DFT results

Task: estimate the PBE+D3(BJ) result for CuSe (copper(II) selenide) (P4/nmm, no. 129) (uniaxial strain ε = -0.75% along [100]).
Answer: lattice constant c 5.250 Å, density 6.587 g/cm³, mean distance to the nearest neighbour 2.425 Å, shortest distance from Se to its first shell of neighbours 2.425 Å, longest distance from Se to its first shell of neighbours 2.425 Å and mean transverse strain 0.248 %
Measurements on unstrained CuSe (klockmannite (α), P63/mmc) find a density of 5.99 g/cm³.

Task: estimate the r²SCAN+D3(BJ) result for GeF4 (germanium tetrafluoride) (I4/mmm, no. 139) (at a pressure of 2 GPa) (remark: doubtful).
Answer: lattice constant c 7.583 Å